γ′-TiCo$_{3}$ by PET-OMat-S (machine-learned potential) -> ΔE$_{f}$ -0.27 eV atom⁻¹
ZrNi$_{2}$Si$_{2}$ (space group I4/mmm), biaxially strained by -2.25% in the (110) plane by DFT-r2SCAN -> lowest optical-branch frequency at the BZ center (negative for an imaginary mode) 160.1 cm^-1
Pb$_{2}$MgSn$_{2}$S$_{5}$ (space group R$\bar{3}$m) by DFT-HSE06 -> theoretical E$_{g}$ (direct) 0.609 eV
HfRhIrSn (space group F$\bar{4}$3m) by SevenNet-0 (machine-learned potential) -> V/N 17.3 A^3/atom
Sr$_{2}$CaAl (space group P4mm) by MACE-MPA-0 (machine-learned potential) (remark: without LO-TO splitting) -> top zone-centre optical mode 184 cm^-1
IrB (space group Cmcm) by MACE-MPA-0 (machine-learned potential) -> energy relative to the P4/nmm phase -7.91 meV/atom
K$_{3}$Ag$_{3}$Sb$_{2}$ (space group R$\bar{3}$m) by DFT-HSE06 -> theoretical band gap 1.77 eV
ringwoodite (Mg$_{2}$SiO$_{4}$), biaxially strained by +3% in the (110) plane by SCAN+rVV10 -> theoretical E$_{g}$ (direct) 5.349 eV [observed: unstrained Mg2SiO4 (forsterite, Pnma): band gap = 8.8 eV (298 K, approximate value)]
LiAuS (space group Cmme) by DFT-PBEsol -> low-frequency dielectric constant 10.0
Al$_{4}$NP$_{2}$As (space group Pm) by DFT (LDA) (remark: doubtful: it includes the strain energy of another functional's geometry) -> ΔE$_{f}$ -0.66 eV atom⁻¹
Ba$_{2}$HfO$_{4}$ (space group I4/mmm) by DFT-r2SCAN -> mean κ$_{lat}$ (T = 300 K) 4.869 W/(m·K), κ$_{L}$ perpendicular to c at 300 K 5.409 W/(m·K), κ$_{L}$,c(300 K) 3.788 W/(m·K), lattice thermal conductivity (κ$_{xx}$ + κ$_{yy}$ + κ$_{zz}$)/3 at 300 K with one isotope per element 4.881 W/(m·K)
Hf2TiInC (space group P4/mmm) by DFT (LDA) -> ΔE$_{f}$ -0.58 eV atom⁻¹